Calculated properties

compound & symmetry & theory & result \\
\hline
Cl$_2$InTl(111) slab & P4mm, tetragonal & r2SCAN+rVV10 & γ$_{surf}$ 0.34 J/m^2 \\
Sb$_4$TiV & P4/mcc, tetragonal & DFT (r2SCAN) & formation energy -0.25 eV per atom \\
S$_7$Sc$_{37}$Si$_{30}$ & C2/m, monoclinic & DFT (r2SCAN) & atomic volume 18.9 Å³ per atom \\
AuPd$_2$Tl & P4/mmm, tetragonal & DFT (r2SCAN) & atomic volume 17.3 Å³ per atom \\
FeRu$_2$Ta$_4$ & I4/mmm, tetragonal & DFT (r2SCAN) & atomic volume 15.9 Å³ per atom \\
ScHf3O6 & Cmm2 & DFT (r2SCAN) & ρ 10.37 g/cc; signed distance to the hull of all other phases (positive above) 126 meV atom⁻¹; E$_{coh}$ per atom 7.43 eV per atom; total DOS at the Fermi energy 0.24 per eV per atom \\
AlB$_3$Be$_6$Ga$_8$N$_{24}$Si$_6$ & P1, triclinic & a calculation of effective masses (r2SCAN on HSE06's structure, without spin-orbit coupling) & separation ΔE between the top valence band and the next lower band at the hole band edge 0.03 eV \\
Nb$_9$Ni$_{11}$Sn$_{11}$ & C2, monoclinic & DFT (r2SCAN) & ρ 8.06 g/cc; signed distance to the hull of all other phases (positive above) 9 meV atom⁻¹; E$_{coh}$ per atom 4.96 eV per atom; total DOS at the Fermi energy 0.24 per eV per atom \\
Al$_4$Ga$_2$O$_9$ & P$\bar{3}$c1, trigonal & DFT (r2SCAN) & energy gain upon hole self-trapping 0.81 eV; position of the hole polaron level relative to the valence band edge 2.27 eV \\
Ge$_2$Os & C2/m, monoclinic & r2SCAN+rVV10 & shear elastic modulus 122 GPa; E 301 GPa \\
H$_2$N$_2$Ta & R$\bar{3}$m, rhombohedral & vdW-DF-cx & atomic volume 8.6 Å³ per atom \\
LiNaTe$_2$Zn & P3m1, trigonal & DFT (r2SCAN) & calculated VBM–CBM gap 1.41 eV \\